First-principles data

crystal, symmetry, system, theory, calculated E_g^dir [eV]
Be3B2O6, P42/mnm, uniaxial [100] strain of -1%, HSE06@PBE, 9.955
SnGeO4, Pmn21, "biaxial ε_∥ = -3%, (010) plane", DFT-PBEsol, 1.168